First-principles data

La327-2222 (Cmcm, No. 63) was studied in r²SCAN, where its shear modulus equals 68 GPa and its tensile modulus equals 178 GPa.

PrCoSi (praseodymium cobalt silicide) (P4/nmm, No. 129) was studied in r²SCAN, where its shear modulus equals 39 GPa and its tensile modulus equals 97 GPa.

Within r2SCAN+U, FeZrSbO6 (P42nm) is found to have a shear modulus of 98 GPa and a tensile modulus of 254 GPa.

RhCu3H (Imma) was studied in r²SCAN, where its shear modulus equals 60 GPa and its tensile modulus equals 162 GPa.